Calculated properties

Task: estimate the PBEsol result for a film, in (100) orientation, of cesium rubidium iodide (Cs3Rb2I5) (~8 Å thick ({211} of the parent cubic lattice), outermost Cs replaced by Tl).
Answer: average nearest-neighbour interatomic distance 3.344 Å, thickness d from the bottommost to the topmost atom 5.398 Å and nearest-neighbour distance from a substitution site to the rest of the slab 3.232 Å

Task: estimate the r2SCAN result for the (11-20) surface of indium nickel oxide (InNiO3) [R3c, No. 161] (7.8 Å slab).
Answer: average nearest-neighbour interatomic distance 1.921 Å, distance between the top and bottom atomic planes of the slab 6.818 Å and closest atom–atom distance 1.837 Å